| Compound | Symmetry | System | Method | Remark | Result |
|---|---|---|---|---|---|
| clean tungsten (110) surface | - | inhibitor layer of N,N-dimethylaniline (bound by PhNMe2 → C8H10N* + ½ H2), cell footprint 1.48 nm² | optB88-vdW//r2SCAN+rVV10 | r2SCAN+rVV10 missed its lab check on layers' densities and losses | ΔE per molecule added, θ = 0 → 0.7 nm⁻² -2.69 eV; ΔE per molecule added, θ = 0.7 → 1.3 nm⁻² -2.53 eV; ΔE per molecule added, θ = 1.3 → 2 nm⁻² -1.96 eV |
| [Sb(C6H6O7)(OH)(H2O)](aq) | - | square pyramidal, singlet, ligand bound by 1 alcohol O and 2 carboxyl O, protonated at carboxyl O ×2; ligand, in any protonation state: citrate | ωB97M-V/SMD//B3LYP-D4 with 12 explicit outer waters | - | total charge on the outer waters from IAO population analysis -0.07 e |
| amorphous indium gallium oxide (In:Ga = 1:1 in atomic ratio) with interstitial hydrogen | - | structure 7, 180 atoms per cell, EF = EC, μ = ½E(H2) | HSE06 (relaxed in HSE06) | a learned potential made the glass; the activation energy is too high, to judge by measurements | ΔEf(min) + ΔEm(long-range) for charge state +1 0.38 eV |
| amorphous InGaZnO4 | - | In atom (bonded to 5 O; 2.85 Å from the defect) at an O vacancy holding one H (charge +1; as H on metal; the missing O was bonded to 2 Ga and 1 Zn; nearest metals Ga at 1.8 Å, Zn at 2.0 Å, Ga at 2.8 Å, In at 2.9 Å and In at 3.4 Å) | r2SCAN meta-GGA | not checked against measurements; a learned potential made the glass; includes a lasting rearrangement of the glass; without the cell's charged background, about 0.2 eV higher per unit of positive charge; with the core hole its sign may differ | initial-state In 1s core-level shift (CLS) from the mean In binding energy in the defect-free film -0.10 eV; In 1s binding energy shift without final-state effects, relative to the same atom in the absence of the defect -0.12 eV |
| TiB2 | #191 | interstitial O (O_i) diffusion | r2SCAN meta-GGA | not checked against measurements | 3D migration energy barrier Em without zero-point correction 1.04 eV; zero-point-corrected energy barrier to three-dimensional migration 1.02 eV |
| elementary step cyclo[CH(CH3)CH2CH2CH2CH2]* → cyclo[C(CH3)CH2CH2CH2CH2]* + H* on the Ru(0001) surface | - | - | harmonic transition-state theory on r2SCAN+rVV10//rev-vdW-DF2 | the same calculation in rev-vdW-DF2 missed its lab check on barriers | base-10 logarithm of the forward reaction rate constant in s⁻¹ at 200 °C 5.9; base-10 logarithm of the forward reaction rate constant in s⁻¹ at 300 °C 7.0; base-10 logarithm of the forward reaction rate constant in s⁻¹ at 400 °C 7.8; log10 of the backward rate constant in site⁻¹ s⁻¹ at 300 °C and unit coverages 5.6; log10 of the reactive sticking coefficient at 300 °C -1.3 |
| unmodified ZrO2(-111) in the monoclinic phase | - | ordered monolayer of the carboxylic acid C19H38O2 (R-COOH → RCOO* + H*, R = octadecyl, H* on a surface anion), packing density 4.51 molecules/nm², 2 per supercell | r2SCAN+rVV10 on rev-vdW-DF2 geometries | not checked against measurements | energy of reaction per attached molecule starting from the unfunctionalised substrate and the gas (negative if downhill) -3.60 eV |
| As-doped 3C-SiC (F-43m, 4.5×10²⁰ cm⁻³, 0.926% of Si sites substituted) | - | neutral dopants in a periodic supercell, undoped r2SCAN lattice parameters, without SOC | LAK on r2SCAN geometries | the same calculation in HSE06 missed its lab check | electron effective mass from the plasma frequency (undoped host, rigid bands, same n) 0.337 m₀; unscreened Drude plasma frequency of the pure host with equivalent rigid-band electron doping 1.35 eV |
| aqueous cleavage of the Si-H bond of Si(AsH2)(SiH3)(OH)-H (a cluster model of silicon with arsenic) by water | - | +3 explicit H2O, pure H2O, associative, not the lowest path found | ωB97M-V/C-PCM//B3LYP-D4 | this method missed its lab check | effective activation Gibbs energy at 25 °C (maximum rise above the lowest preceding minimum, reactants included) 118.2 kJ mol⁻¹ |
| loss of SiCl3 from adsorbed cyclo[CH(SiCl3)CHCHCHCH] to give Cp(ads) and SiCl3(ads) on C49-TiSi2(021) terminated by silicon (cell setting a < c < b) | - | - | harmonic transition-state theory on rev-vdW-DF2 | this method missed its lab check on barriers; a much lower path may exist; DFT didn't follow the whole path | base-10 logarithm of the forward reaction rate constant in s⁻¹ at 200 °C -0.3; base-10 logarithm of the forward reaction rate constant in s⁻¹ at 300 °C 2.2; base-10 logarithm of the forward reaction rate constant in s⁻¹ at 400 °C 3.9; log10 of the backward rate constant in site⁻¹ s⁻¹ at 300 °C and unit coverages -0.9; log10 of the reactive sticking coefficient at 300 °C -6.9 |
| tBuNH2 adsorbed on Ir(111), with a quarter layer of O in fcc hollows (2×2) | - | molecularly adsorbed at 0.98 per nm² | rev-vdW-DF2 | not checked against measurements | E_slab+ads − E_slab − E_ads,free -1.66 eV |
| antipolar Pbca phase of HfO2 | - | pinned to the (101) surface mesh of the polar phase at -3% biaxial strain, own lowest-energy film orientation | DFT-LDA | not checked against measurements | shortest lattice parameter of the pseudocubic cell 4.828 Å; median of the three pseudocubic lattice parameters 4.982 Å; max(apc, bpc, cpc) 5.171 Å |
| vapor-phase conversion of InF3 and AlI3 into InF2I and AlFI2 by exchange of ligands | - | - | ωB97M-V//ωB97X-D3(BJ) | not checked against measurements | ΔrH(298 K) -129.5 kJ mol⁻¹; molar Gibbs energy change on reaction at 100 °C and a pressure of 1 bar -136.5 kJ mol⁻¹; molar Gibbs energy change on reaction at 200 °C and a pressure of 1 bar -138.6 kJ mol⁻¹; molar Gibbs energy change on reaction at 300 °C and a pressure of 1 bar -140.7 kJ mol⁻¹; molar Gibbs energy change on reaction at 400 °C and a pressure of 1 bar -142.8 kJ mol⁻¹ |
| amorphous In-Ga-Zn oxide (In:Ga:Zn = 1:3:2) | - | O atom (bonded to 3 In and 1 Zn at 1.92 to 2.25 Å), defect-free, quenched sample 5 | HSE06 on r2SCAN geometries | such values missed their lab check; a learned potential made the glass | ¹⁷O C_Q 1.47 MHz |
| corundum-type Ga2O3 | - | N-on-O substitution (N_O) | HSE06 hybrid DFT | not checked against measurements | no-phonon line energy for electron trapping by the defect in charge state 0 2.44 eV; Franck–Condon relaxation energy on electron trapping by the 0 charge state 1.36 eV; mean energy of the phonons coupled to electron capture by a center of charge 0 57 meV; lower limit of the Huang-Rhys parameter for electron capture at q = 0 23.7; classical CC-diagram barrier to nonradiative electron trapping by a defect of charge 0 0.21 eV; luminescence band maximum for radiative capture of an electron by the defect with charge 0 1.08 eV |
| hydroxylated bixbyite In2O3(111) (3.4 bridging OH nm⁻²) after exchange of 0.6 OH nm⁻² for F | - | reaction OH(surface) + HF(g) → F(surface) + H2O(g), simulation cell with a 1.78 nm² cross-section parallel to the surface | HSE06//r2SCAN+rVV10 | not checked against measurements | average ΔE of reaction over the coverage range from zero to the present coverage -0.44 eV |
| amorphous In-Ga-Zn-O (In:Ga:Zn = 2:1:2) | - | O atom (neighbours Ga at 1.79 Å (which has 4 O), Ga at 1.88 Å (3 O), Zn at 2.03 Å (6 O); 2.68 Å from the defect) at an O vacancy (charge 0; the missing O was bonded to 1 In and 2 Ga; nearest metals Ga at 1.2 Å, In at 1.9 Å, Ga at 2.1 Å, Ga at 3.3 Å and Zn at 3.4 Å) | LAK ΔSCF on r2SCAN geometries | not checked against measurements; a learned potential made the glass; it may ionize in a larger cell | ΔBE(O 1s) relative to the O mean in the defect-free film 0.05 eV |
| Mo(110), with half a layer of O in threefold hollows (2×1) | - | recoil ejection of Mo from the surface, kick along the outward normal to the Mo atom, which has 10 Mo-Mo and 1 Mo-O bonds to the surface and lies 1.20 Å below the highest atom, 1.12 nm² cell at 0 K, one trajectory after a recoil of 9.246 eV | r2SCAN molecular dynamics | - | potential energy change at 122.28 fs 7.18 eV; potential energy change at 161.28 fs 7.52 eV; potential energy change at 206.28 fs 7.78 eV; potential energy change at 260.28 fs 7.54 eV |
| Si dangling bond with mixed back-bonding (two C, one N) near nitrided-SiO2-covered 4H-SiC(11-20) | - | 0.6 Å into the 4H-SiC from interface 2, total charge 0, reaction: Si• + HF → Si-F + H | HISS | one path at one site in one model; not checked against measurements | forward reaction barrier 0.88 eV; reverse activation energy 1.86 eV; reaction energy -0.98 eV |
| NiSi2 | #225 | freestanding 0.93-nm-thick (111)-oriented thin film, atomic layers: 9, termination: Si on Ni (both surfaces), as-cut outer layer spacing: 0.78 Å | r2SCAN meta-GGA | this method missed its lab check on elements' work functions | workfunction ϕ 4.56 eV |
| gaseous C2H3F | - | name: fluoroethylene | binary-encounter-Bethe (BEB) theory on Hartree-Fock orbitals with an ωB97M-V threshold | not checked against measurements | total electron impact ionisation cross-section at 100 eV 5.33 Å²; total electron impact ionisation cross-section at 200 eV 4.51 Å²; total electron impact ionisation cross-section at 500 eV 2.79 Å²; total electron impact ionisation cross-section at 1000 eV 1.73 Å² |
| 2×1 reconstruction of the clean Si(001) surface | - | reaction AsH3(g) → AsH2* + H* (dissociative adsorption) at neighbouring atoms of two dimers in one row (bare Si and bare Si), cell cross-section 2.36 nm² parallel to the surface | r2SCAN+rVV10 | not checked against measurements; a state with two lone dangling bonds may have a lower, spin-polarized form | reaction energy from separated reactants to product -2.40 eV |
| OH-terminated amorphous Al2O3 (7.2 OH nm⁻²) | - | reaction O-H* + MoCl5 → O-MoCl4* + HCl at a full inhibitor layer of methanethiol (bound by MeSH + OH* → CH3S* + H2O; 4.5 per nm²), at a gas pressure of 10 Pa, in a 1.11 nm² simulation cell | transition-state theory on rev-vdW-DF2//r2SCAN+rVV10 | not checked against measurements; one patch of a glass that a learned potential made; the slab has a lower form; with estimated vibrations | log10(k/s⁻¹) from the adsorbed state at 400 °C -2.4 |
| 4-layer stack of InSe in AbbA BccB CaaC BccB stacking | - | stacking sequence read from the bottom up, capital letters denote anions | r2SCAN+rVV10 | not checked against measurements | atom-averaged electrostatic potential of layer 2 minus that of layer 1 (counting from the bottom) 12.6 mV; number of electrons transferred per unit area from layer 1 to layer 2 above it 0.19 ×10¹² cm⁻²; atom-averaged electrostatic potential of layer 3 minus that of layer 2 (counting from the bottom) -1.7 mV; number of electrons transferred per unit area from layer 2 to layer 3 above it 0.32 ×10¹² cm⁻²; atom-averaged electrostatic potential of layer 4 minus that of layer 3 (counting from the bottom) -11.5 mV; number of electrons transferred per unit area from layer 3 to layer 4 above it -0.22 ×10¹² cm⁻² |